First-principles data

PBEsol run on titanium disilicide (TiSi₂) in P3₂12, zirconium substituting for titanium (Zr(Ti)), 1 of 9 replaced finished: density of states within about 0.4 eV of the Fermi level = 0.420 states/eV per atom
HSE06 run on Sr3ScTi2O9 in P-3m1, La substituting for Sr (site 2 of 2), 1 in 6 finished: density of states within about 0.4 eV of the Fermi level = 0.288 states/eV per atom